crystal  symmetry  case  functional  remark  result
RbCuZnSe2  Cmme  -  PBEsol  -  electron effective mass 0.25 m₀
Mg2LiCuV2O8  Amm2  -  r2SCAN+D3(BJ)-ATM  -  ε(0) 10
TlCs<sub>4</sub>I<sub>4</sub>Cl  I4, No. 79  uniaxially strained by +1.6% along [100]  r2SCAN  without LO-TO splitting  highest optical phonon frequency at Γ 105 cm⁻¹
PbLi<sub>2</sub>SSe<sub>2</sub>  Cmc2<sub>1</sub>, No. 36  -  PBEsol  -  lowest zone-centre optic mode frequency (negative when imaginary) 33.68 cm⁻¹
TeSe<sub>2</sub>  R-3m, No. 166  uniaxially strained by +1.5% along [1-100]  LDA  -  atomic volume 26 Å³/atom
NaRb2TlCl6  R-3  -  GW (G0W0@r2SCAN)  -  calculated bandgap energy 4.6 eV
Zr5W  C2/m  -  BEEF-vdW  -  atomic volume 22 Å³/atom
KLi5H4At2  C222  -  r2SCAN  -  formation energy -0.6 eV atom⁻¹
InLa<sub>2</sub>NaTe<sub>4</sub>  P2/m, No. 10  -  HSE06  -  mass density 5.283 g/cm^3; mean nearest-neighbor separation 3.272 Å; unit-cell edge length a 8.016 Å; lattice parameter b 4.630 Å; c lattice constant 8.289 Å; conventional-cell β 108.9 degrees
CuAg2C3N3S3  Cm  +3.6% biaxial strain in the (001) plane, other dimensions held  PBEsol  -  lowest zone-centre optic mode frequency (negative when imaginary) 38.62 cm⁻¹; ε<sub>∞</sub> (isotropic average) 3.970; long-wavelength index of refraction (isotropic average) 1.992
bismuth oxyselenide  I4/mmm, No. 139  uniaxially strained by -1% along [100]  PBEsol  -  energy relative to the unstrained structure 0.695 meV per atom; uniaxial normal stress (compression negative) -1.218 GPa
PbTiZn<sub>2</sub>O<sub>6</sub>  R3, No. 146  -  N12  -  atomic volume 11 Å³/atom
PbIn<sub>2</sub>CaBr<sub>6</sub>  R3, No. 146  -  HSE06  -  calculated minimum direct band gap 3.837 eV
AlGa<sub>2</sub>In<sub>2</sub>P<sub>5</sub>  R3m, No. 160  -  GFN1-xTB (tight binding)  -  bulk modulus 70 GPa
Sc<sub>2</sub>PbS<sub>4</sub>  R-3m, No. 166  -  r2SCAN+rVV10+SOC  -  electron effective mass 2.03 m₀
WC-type ruthenium monoboride  -  ε<sub>biax</sub> = -1% in the (10-10) plane  r2SCAN  -  lowest zone-centre optic mode frequency (negative when imaginary) 554.0 cm⁻¹
Mg<sub>3</sub>BaTe<sub>4</sub>  P4/mmm, No. 123  -  PBEsol  -  lowest zone-centre optic mode frequency (negative when imaginary) -64.59 cm⁻¹
Ti4GaB2S  P-6m2  -  HSE06  -  calculated bandgap energy 0.0 eV
ZnNiGe  Imma, No. 74  -  HSE06  -  formation energy -0.1 eV atom⁻¹
GaIn<sub>3</sub>TeS<sub>3</sub>  Pm, No. 6  -  r2SCAN  -  unit-cell edge length a 4.898 Å; lattice parameter b 4.003 Å; c lattice constant 10.68 Å; mass density 5.059 g/cm^3; mean nearest-neighbor separation 2.514 Å; conventional-cell β 90.81 degrees
Sc2Cu2Zn  Immm  -  MACE-MPA-0 (machine-learned potential)  -  Hill shear modulus 22.69 GPa; Hill Young's modulus E<sub>H</sub> 62.41 GPa; polycrystalline Poisson's ratio ν (Hill average) 0.375; longitudinal wave speed c<sub>L</sub> in a polycrystal 4.558 km s⁻¹; transverse elastic wave velocity in the polycrystal 2.036 km s⁻¹; Debye temperature from elastic constants 265.2 K
CsInC2S6  R-3  -  PET-OMat-S (machine-learned potential)  -  lowest zone-centre optic mode frequency (negative when imaginary) 27.71 cm⁻¹
PtPd<sub>2</sub>Cs<sub>2</sub>Se<sub>4</sub>  Fmmm, No. 69  ε<sub>biax</sub> = +1.5% in the (010) plane  PBEsol  -  atomic volume 29 Å³/atom
Sc4BSe3  Cmmm  -  MACE-MPA-0 (machine-learned potential)  -  atomic volume 19 Å³/atom
Ag<sub>3</sub>CaGe  P4mm, No. 99  -  PET-OMat-S (machine-learned potential)  -  lowest zone-centre optic mode frequency (negative when imaginary) 70.88 cm⁻¹
Ta3C2  P4/mbm  -  PBEsol  -  atomic volume 12 Å³/atom
Au3BiInSn  R3, no. 146  [11-20], [1-100] shear strain component = +5.4%  r2SCAN+SOC  -  near-Fermi-level density of states (DOS, window half-width ≈ 0.2 eV) 0.364 states/eV per atom
Co<sub>2</sub>NbMg  P4/mmm, No. 123  -  PBEsol  -  lowest zone-centre optic mode frequency (negative when imaginary) 158.5 cm⁻¹
AuPt<sub>5</sub>  P4/mmm, No. 123  under an applied pressure of 5 GPa  WC  -  near-Fermi-level density of states (DOS, window half-width ≈ 0.2 eV) 1.481 states/eV per atom
SnSbO<sub>2</sub>I  I4mm, No. 107  -  GW (G0W0@PBEsol)  -  calculated minimum direct band gap 2.368 eV
GeSi<sub>2</sub>  Imma, No. 74  uniaxially strained by +1% along [010]  r2SCAN  without LO-TO splitting  highest optical phonon frequency at Γ 500 cm⁻¹
Ti6AgGe  P-6m2  -  LDA  doubtful: it includes the strain energy of another functional's geometry  formation energy -0.2 eV atom⁻¹